Calculated properties

Task: estimate the r2SCAN+rVV10 result for the ligand transfer F* + SiCl3(CH3) → Cl* + SiFCl2(CH3), which hands Cl to a top Hf atom (originally bonded to 6 F) on HfF₄ (amorphous) (1.39 nm² supercell) (remark: not checked against measurements; one site of one small amorphous model).
Answer: adsorption energy of the reactant in the initial state, negative when bound -0.65 eV, ΔE_rxn (separated reactants → separated products) -0.34 eV, reaction energy from the separated reactants to the adsorbed products, before desorption -0.93 eV and E_des(product) 0.60 eV

Q: What does r2SCAN+rVV10 give for the reaction La-O + H2 → La-H + H-O of one molecule with one La-O bond in La₂O₃ in the amorphous state (in the product state for one representative 2.41 Å La–O bond, attacked La initially coordinated by 7 O, leaving O by 3 La at 104° and 122° to that bond) (remark: a learned potential made the glass; other bonds change too; the attacked bond doesn't fully break; the product is barely a minimum)?
A: The interatomic distance from the attacked La center to the leaving-group O is 2.69 Å, the separation between the La under attack and the incoming molecule's attacking H is 2.65 Å, the internuclear distance r between the attacking and transferred H atoms of the molecule is 1.18 Å and the internuclear distance r from the migrating H to the leaving-group O is 1.08 Å.

Q: What does r2SCAN-D4//ωB97X-D3(BJ) give for the gas-phase dissociative ionization e⁻ + Zr(OMe)4(OMe2) → Zr(OMe)4 + Me2O⁺ + 2 e⁻ (remark: not checked against measurements)?
A: The Eth (thermochemical, 0 K) is 9.91 eV.

Task: estimate the PBEsol on HSE06 geometries result for an O vacancy with added H (charge +3; 3.0 Å into the amorphous InGaZnO4 from the interface; nearest its centre are H at 0.0 Å, O at 1.0 Å and Zn at 2.4 Å) in a stack of amorphous InGaZnO₄ with an amorphous SiO₂ overlayer (remark: atoms' shifts narrowly missed their lab check; one small model of the interface; includes a wider rearrangement of the stack; an unsure alignment; atoms move off their sites; the passivant doesn't stay bonded at the defect).
Answer: defect-induced initial-state Ga 2p CLS of a single atom at 3.4 Å from the centre of the defect -0.17 eV, defect-induced initial-state O 1s CLS of a single atom at 3.4 Å from the centre of the defect -0.48 eV, defect-induced initial-state O 1s CLS of a single atom at 3.7 Å from the centre of the defect 0.51 eV and defect-induced initial-state In 3d CLS of a single atom at 3.8 Å from the centre of the defect 0.09 eV

Task: estimate the PBEsol at r2SCAN's lattice result for As on B's site next to interstitial H in cubic BAs [F-43m] (charge +1, C3v symmetry) (remark: the cell may be too small).
Answer: defect bond length d_H-As from a single-k-point calculation in the 64-site supercell 1.570 Å

Q: What does r²SCAN give for Ca at the Σ9 (114)[1-10] symmetric tilt grain boundary in bcc Mo (substituting for Mo 1.6 Å from the boundary plane, one solute atom per 0.84 nm²) (remark: this method missed its lab check)?
A: The segregation energy ΔE_seg from a bulk Mo substitutional site (negative if bound) is -1.35 eV.

Q: What does LDA give for P42/nmc-phase ZrO₂ whose cation sites are 6.25% Tm and whose O sites are 1.56% vacant, the vacancies compensating the dopant (fully relaxed, single Zr₃₀Tm₂O₆₃ SQS) (remark: not checked against measurements)?
A: The shortest pseudocubic lattice parameter is 5.042 Å, the second-longest pseudocubic lattice parameter is 5.049 Å and the largest pseudocubic lattice parameter is 5.094 Å.

Q: What does PBEsol on HSE06 geometries give for a pair made of substitutional Mg on the Si site and substitutional Mg on the Si site (Mg_Si–Mg_Si) in 4H-silicon carbide (4H polytype, charge -1, spin 3/2, on the hexagonal site of Si and the quasi-cubic site of Si, about C1 symmetry, nucleus: Si with 4 C at 1.81 to 1.89 Å, 3.89 Å from the atom with the most spin)?
A: The spin-up minus spin-down electron count in the atom's Voronoi cell is 0.011 electrons.

Q: What does DD-RSH-CAM give for substitutional Ba on the Al site (Ba_Al) in CuAu-I Ga₀.₅Al₀.₅As (alloy with ordered site occupancies) (remark: this method missed its lab check on levels)?
A: The zero-phonon line energy E_ZPL for capture of an electron by the defect with charge 0 is 1.18 eV, the E_rel (e⁻ capture at q = 0) is 0.32 eV, the ⟨ħω⟩ (e⁻ capture, initial q = 0) is 18 meV, the classical NMP barrier (e⁻ capture, initial charge state 0) is 0.57 eV, the PL peak position for radiative electron capture by the 0 charge state is 0.86 eV and the emission FWHM at 300 K for electron capture in charge state 0 is 0.31 eV.

Task: estimate the DD-PBE0 on HSE06 geometries result for Cu on Ge's site in diamond-cubic Ge [Fd-3m] (at the measured lattice, charge -1, spin 1, about C3v symmetry, nucleus: Ge with 4 Ge at 2.45 to 2.46 Å, 6.15 Å from the atom with the most spin, mean of 6 alike) (remark: the ground state is unsure; probably depends on the cell's size; sensitive to the k-mesh; the isotropic part lacks core polarization).
Answer: ⁷³Ge isotropic HF parameter a -2.30 MHz and b(⁷³Ge) (hyperfine tensor with A∥ = a + 2b) -0.96 MHz

Q: What does G0W0@ωB97X-D3(BJ)//ωB97X-D3(BJ) give for gaseous CuCp2 (name: bis(cyclopentadienyl)copper) (remark: not checked against measurements)?
A: The ionization energy of occupied level 25, counted from the highest, degenerate levels grouped is 17.3 eV, the ionization energy of occupied level 26, counted from the highest, degenerate levels grouped is 17.8 eV, the ionization energy of occupied level 27, counted from the highest, degenerate levels grouped is 22.2 eV and the ionization energy of occupied level 28, counted from the highest, degenerate levels grouped is 26.7 eV.

Task: estimate the PBE0-D3(BJ)//ωB97X-D3(BJ) result for the reactant complex of the gas-phase protolysis Hf(NH2)3I + NH3 → Hf(NH2)4 + HI (singlet) (remark: not checked against measurements).
Answer: H − H(separated reactants) at 298 K -63.3 kJ/mol